Calculated properties

Q: What does LAK on r2SCAN geometries give for an O atom (neighbours Ga at 1.81 Å (which has 3 O), Zn at 1.92 Å (4 O), Zn at 1.95 Å (4 O); 2.14 Å from the defect) at an O vacancy (charge +1; the missing O was bonded to 2 Ga and 1 Zn; nearest metals Ga at 1.7 Å, Ga at 1.8 Å, Zn at 2.1 Å, Zn at 3.1 Å and Ga at 3.3 Å) in gallium zinc oxide (amorphous, 2 Ga per 1 Zn) (remark: not checked against measurements; a learned potential made the glass; this form is never the stable one in HSE06)?
A: The ¹⁷O Fermi contact term is -68.0 MHz, the smallest-magnitude principal value of the ¹⁷O hyperfine tensor is -52.4 MHz, the intermediate-magnitude principal value of the ¹⁷O hyperfine tensor is -52.7 MHz and the ¹⁷O hyperfine principal value (largest in magnitude) is -99.1 MHz.

Q: What does DFT-r2SCAN give for an O atom (neighbours Zn at 2.01 Å (which has 4 O), In at 2.07 Å (6 O), In at 2.16 Å (4 O); 3.63 Å from the defect) at an O vacancy holding one H (charge 0; as H on metal; the missing O was bonded to 3 In; nearest metals In at 2.3 Å, In at 2.3 Å, In at 3.0 Å, Zn at 3.2 Å and Ga at 3.2 Å) in low-density amorphous InGaZnO4 (4.75 g/cm³) (remark: not checked against measurements; a learned potential made the glass; this form is never the stable one in HSE06)?
A: The ¹⁷O Fermi contact term is -70.0 MHz, the smallest-magnitude principal value of the ¹⁷O hyperfine tensor is -53.0 MHz, the intermediate-magnitude principal value of the ¹⁷O hyperfine tensor is -53.0 MHz and the ¹⁷O hyperfine principal value (largest in magnitude) is -103 MHz.

Q: What does HSE06 on r2SCAN geometries give for an O atom (neighbours Zn at 2.00 Å (which has 4 O), In at 2.05 Å (3 O), In at 2.18 Å (6 O), In at 2.26 Å (6 O); 3.74 Å from the defect) at an O vacancy holding one H (charge 0; as H on metal; the missing O was bonded to 2 In and 1 Zn; nearest metals Zn at 1.9 Å, In at 2.1 Å, In at 2.9 Å, In at 3.2 Å and In at 3.4 Å) in indium zinc oxide (amorphous, 1 In per 1 Zn) (remark: not checked against measurements; a learned potential made the glass; it may ionize in a larger cell; this form is never the stable one in HSE06)?
A: The ¹⁷O Fermi contact term is -41.6 MHz, the smallest-magnitude principal value of the ¹⁷O hyperfine tensor is -32.4 MHz, the intermediate-magnitude principal value of the ¹⁷O hyperfine tensor is -33.0 MHz and the ¹⁷O hyperfine principal value (largest in magnitude) is -59.3 MHz.

Q: What does LAK on r2SCAN geometries give for an O atom (neighbours Ga at 1.84 Å (which has 3 O), Zn at 1.94 Å (4 O), In at 2.08 Å (5 O); 2.92 Å from the defect) at an O vacancy holding one H (charge 0; as H on metal; the missing O was bonded to 2 Ga and 1 Zn; nearest metals Ga at 1.7 Å, Zn at 2.0 Å, Ga at 2.3 Å, Zn at 3.2 Å and Ga at 3.3 Å) in amorphous In-Ga-Zn oxide (In:Ga:Zn = 1:3:6) (remark: not checked against measurements; a learned potential made the glass; this form is never the stable one in HSE06)?
A: The ¹⁷O Fermi contact term is -38.8 MHz, the smallest-magnitude principal value of the ¹⁷O hyperfine tensor is -22.3 MHz, the intermediate-magnitude principal value of the ¹⁷O hyperfine tensor is -22.9 MHz and the ¹⁷O hyperfine principal value (largest in magnitude) is -71.3 MHz.

Q: What does DFT-r2SCAN give for an O atom (neighbours Ga at 1.80 Å (which has 4 O), Ga at 1.85 Å (4 O), Ga at 2.30 Å (4 O); 2.71 Å from the defect) at an O vacancy (charge +1; the missing O was bonded to 2 Ga and 1 Zn; nearest metals Ga at 1.7 Å, Ga at 2.5 Å, Zn at 2.6 Å, Ga at 2.9 Å and Ga at 3.5 Å) in non-crystalline In–Ga–Zn oxide with [In]:[Ga]:[Zn] = 1:4:1 (remark: not checked against measurements; a learned potential made the glass; it may ionize in a larger cell; this form is never the stable one in HSE06)?
A: The ¹⁷O Fermi contact term is -122 MHz, the smallest-magnitude principal value of the ¹⁷O hyperfine tensor is -117 MHz, the intermediate-magnitude principal value of the ¹⁷O hyperfine tensor is -117 MHz and the ¹⁷O hyperfine principal value (largest in magnitude) is -133 MHz.

Task: estimate the HSE06 on r2SCAN geometries result for an O atom (neighbours Ga at 1.87 Å (which has 3 O), Zn at 1.95 Å (4 O), Zn at 1.95 Å (4 O); 3.22 Å from the defect) at an O vacancy with one H 2.5 Å away (charge 0; as H on metal; the missing O was bonded to 1 In, 1 Ga and 2 Zn; the metals nearest to the vacant site are Ga at 1.8 Å, Zn at 2.1 Å, In at 2.4 Å, Zn at 2.5 Å and Ga at 3.3 Å) in non-crystalline In–Ga–Zn oxide with [In]:[Ga]:[Zn] = 1:1:4 (remark: not checked against measurements; a learned potential made the glass; this form is never the stable one in HSE06).
Answer: ¹⁷O Fermi contact term -48.2 MHz, smallest-magnitude principal value of the ¹⁷O hyperfine tensor -34.9 MHz, intermediate-magnitude principal value of the ¹⁷O hyperfine tensor -35.2 MHz and ¹⁷O hyperfine principal value (largest in magnitude) -74.5 MHz

Q: What does LAK on r2SCAN geometries give for an O atom (neighbours Ga at 1.85 Å (which has 3 O), Ga at 1.92 Å (4 O), Zn at 2.48 Å (5 O), In at 2.49 Å (6 O); 2.53 Å from the defect) at an O vacancy with one H 3.4 Å away (charge 0; as H on metal; the missing O was bonded to 2 In and 2 Ga; the metals nearest to the vacant site are Ga at 1.9 Å, In at 2.0 Å, Zn at 2.2 Å, Ga at 2.9 Å and Zn at 3.7 Å) in non-crystalline In–Ga–Zn oxide with [In]:[Ga]:[Zn] = 3:2:1 (remark: not checked against measurements; a learned potential made the glass; this form is never the stable one in HSE06)?
A: The ¹⁷O Fermi contact term is -51.6 MHz, the smallest-magnitude principal value of the ¹⁷O hyperfine tensor is -39.9 MHz, the intermediate-magnitude principal value of the ¹⁷O hyperfine tensor is -40.0 MHz and the ¹⁷O hyperfine principal value (largest in magnitude) is -74.8 MHz.

Q: What does DFT-r2SCAN give for an O atom (neighbours Zn at 2.00 Å (which has 3 O), In at 2.14 Å (5 O), In at 2.22 Å (5 O), Zn at 2.23 Å (5 O), Zn at 2.24 Å (5 O); 2.85 Å from the defect) at an O vacancy with one H 2.7 Å away (charge 0; as H on metal; the missing O was bonded to 1 In and 3 Zn; the metals nearest to the vacant site are Zn at 1.8 Å, Zn at 1.9 Å, Zn at 1.9 Å, In at 2.6 Å and In at 2.9 Å) in amorphous In-Zn oxide (In:Zn = 1:2) (remark: not checked against measurements; a learned potential made the glass; it may ionize in a larger cell; this form is never the stable one in HSE06)?
A: The ¹⁷O Fermi contact term is -37.0 MHz, the smallest-magnitude principal value of the ¹⁷O hyperfine tensor is -28.9 MHz, the intermediate-magnitude principal value of the ¹⁷O hyperfine tensor is -29.0 MHz and the ¹⁷O hyperfine principal value (largest in magnitude) is -53.0 MHz.